First-principles data

GGA-PBEsol run on Co4In3Mn (space group R-3m), (0001) plane strained biaxially by +0.5% finished: lattice parameter a = 4.277 Å, c-axis lattice parameter = 20.93 Å, theoretical density = 9.543 g cm⁻³, average nearest-neighbor distance ⟨dNN⟩ = 2.546 Å, shortest Mn nearest-neighbour distance = 2.550 Å, longest center-to-vertex distance in the Mn coordination polyhedron = 2.614 Å
r²SCAN run on ordered Cd0.5Mg0.5Se0.5Te0.5 (space group Pmn2_1) finished: polycrystalline transverse sound velocity = 1.827 km s⁻¹, Debye temperature (elastic) = 195.4 K
LDA run on FeS3U (space group Cmcm) finished: net magnetization = 0.40 μB per atom
SCAN run on Fe2PtPdNi2 (space group P4/mmm) (remark: doubtful: it includes the strain energy of another functional's geometry) finished: heat of formation = -0.14 eV atom⁻¹